Computed values

When a Ge_i^{×} center in Cd4SnGeO8 [C2/m] (28-atom cell, from the pure elements) is calculated with BEEF-vdW (remark: doubtful: it includes the strain energy of another functional's geometry), the formation enthalpy is 2.3 eV. We ran BEEF-vdW on a neutral B interstitial in Ba3Au2In7 [C2/m] (36-atom cell, from the pure elements) (remark: doubtful: it includes the strain energy of another functional's geometry) and found that its formation enthalpy is 2.7 eV. We ran DFT (PBEsol) on a neutral Ga-on-Al antisite (site 3 of 4) in GaAl7N8 [Fmm2] (64-atom cell, from the pure elements) (remark: doubtful: the cell isn't fully relaxed) and found that its formation enthalpy is 2.2 eV. We ran PET-MAD-S 1.6 (machine-learned potential) on a neutral Zr vacancy (site 1 of 2) in HfZr2PtTe8 [P3m1] (36-atom cell, from the pure elements) (remark: doubtful: it includes the strain energy of another functional's geometry) and found that its formation enthalpy is 4.9 eV. We ran DFT (PBEsol) on a V_Sb^{×} center (site 1 of 4) in Ga5Al2Sb7 [P1] (28-atom cell, from the pure elements) and found that its formation enthalpy is 3.0 eV. We ran PET-OMAD-S (machine-learned potential) on a neutral Cu-on-Pd antisite in CaLaPdCu [F-43m] (32-atom cell, from the pure elements) and found that its formation enthalpy is 1.3 eV. We ran DFT (PBEsol) on a V_Zr^{×} center in Zr3RhGa5 [P31m] (27-atom cell, from the pure elements) and found that its formation enthalpy is 2.7 eV. We ran hybrid DFT (HSE06) on a Fr_Rb^{×} center in FrRbSb3 [Fmmm] (30-atom cell, from the pure elements) and found that its formation enthalpy is 0.1 eV. We ran DFT (r2SCAN) on a neutral Ag-on-In antisite in Mg3AgIn [Pm-3m] (30-atom cell, from the pure elements) (remark: doubtful) and found that its formation enthalpy is -0.2 eV. When a V_Rh^{×} center in RhCo2Al4 [R-3m] (28-atom cell, from the pure elements) is calculated with PET-OMat-S (machine-learned potential), the formation enthalpy is 2.4 eV. When a V_Zr^{×} center in Sc3Zr [C2/m] (32-atom cell, Sc-rich) is calculated with PET-OMat-S (machine-learned potential), the formation enthalpy is 1.6 eV. When a Sb_Pt^{×} center (next to 11 Pt and 1 Sb) in Pt8Sb [I4/mmm] (27-atom cell, Sb-rich) is calculated with PET-OMat-S (machine-learned potential), the formation enthalpy is -0.3 eV.